DFT results

AM05 gives the (11$\bar{2}$0) facet of LiSrP (No. 194) (film thickness 10.9 Å) (remark: doubtful: it includes the strain energy of another functional's geometry) a surface energy of 0.97 J/m2.
PET-OMAD-S (machine-learned potential) predicts that the (001) facet of LaAsP (No. 14) (film thickness 10.1 Å) has a surface energy of 0.83 J/m2.
HSE06 predicts that the (11-20) surface of In3Se (R-3m) (5.9 Å film) (remark: doubtful: it includes the strain energy of another functional's geometry) has a surface energy of 0.28 J/m2.
SCAN gives the (110) surface of RbBaHgBi (F-43m) (11.9 Å film) (remark: doubtful: it includes the strain energy of another functional's geometry) a surface energy of 0.31 J/m2.
r2SCAN predicts that the (11$\bar{2}$0) facet of MnFeNi$_{2}$ (No. 160) (film thickness 7.3 Å) (remark: doubtful) has a surface energy of 2.01 J/m2.
r2SCAN gives the (010) surface of RhBi2 (P21/c) (13.6 Å film) a surface energy of 0.79 J/m2.
vdW-DF-cx predicts that the (001) facet of LaYBi (No. 139) (film thickness 8.9 Å) (remark: doubtful: it includes the strain energy of another functional's geometry) has a surface energy of 0.94 J/m2.
r2SCAN gives the (110) facet of Ba$_{2}$LaRhO$_{6}$ (No. 225) (film thickness 12.0 Å) a surface energy of 1.06 J/m2.
r2SCAN predicts that the (010) facet of BeCd$_{2}$SeTe$_{2}$ (No. 44) (film thickness 8.5 Å) has a surface energy of 0.31 J/m2.
HISS+SOC predicts that the (11$\bar{2}$0) facet of MgCd$_{2}$SSe$_{2}$ (No. 156) (film thickness 9.7 Å) (remark: doubtful: it includes the strain energy of another functional's geometry) has a surface energy of 0.71 J/m2.
PBEsol gives the (010) facet of BaVSn$_{2}$F$_{8}$ (No. 2) (film thickness 11.0 Å) a surface energy of 0.11 J/m2.
PET-OMAD-S (machine-learned potential) gives the (100) facet of Pb$_{2}$SnSSe$_{2}$ (No. 44) (film thickness 8.5 Å) a surface energy of 0.32 J/m2.
r2SCAN predicts that the (100) surface of Sr2NiO3Cl (P4/nmm) (9.5 Å film) has a surface energy of 0.93 J/m2.
PBEsol predicts that the (10$\bar{1}$1) facet of geikielite (magnesium titanium trioxide) (film thickness 16.7 Å) has a surface energy of 1.42 J/m2.
HISS predicts that the (10$\bar{1}$0) facet of ordered Mg$_{0.5}$Zn$_{0.5}$HfPt$_{2}$ (No. 166) (film thickness 6.5 Å) (remark: doubtful: it includes the strain energy of another functional's geometry) has a surface energy of 1.68 J/m2.
SevenNet-0+D3(BJ) (machine-learned potential) gives the (100) facet of Sr$_{2}$TiPtO$_{6}$ (No. 87) (film thickness 11.0 Å) a surface energy of 1.31 J/m2.
r2SCAN predicts that the (100) facet of YBiSe (No. 129) (film thickness 8.4 Å) has a surface energy of 0.40 J/m2.
PET-OMat-S (machine-learned potential) predicts that the (110) surface of Cs2NbBr2I4 (C2/m) (20.4 Å film) has a surface energy of 0.05 J/m2.
sX-LDA predicts that the (110) facet of LaPt (No. 225) (film thickness 8.4 Å) (remark: doubtful: it includes the strain energy of another functional's geometry) has a surface energy of 1.12 J/m2.
HSE12s gives the (010) surface of HfAs (Cmcm) (9.7 Å film) (remark: doubtful: it includes the strain energy of another functional's geometry) a surface energy of 1.22 J/m2.
PBEsol gives the (11$\bar{2}$0) facet of SrCa$_{2}$N$_{2}$ (No. 164) (film thickness 5.9 Å) a surface energy of 1.16 J/m2.
PET-OMAD-S (machine-learned potential) gives the (100) facet of Nb$_{8}$In (No. 139) (film thickness 4.9 Å) a surface energy of 2.64 J/m2.
r2SCAN+SOC gives the (100) facet of Ba$_{2}$Rh (No. 136) (film thickness 10.7 Å) a surface energy of 0.41 J/m2.
HSE06 gives the (100) facet of TlCuF$_{3}$ (No. 140) (film thickness 11.9 Å) (remark: doubtful: it includes the strain energy of another functional's geometry) a surface energy of 0.17 J/m2.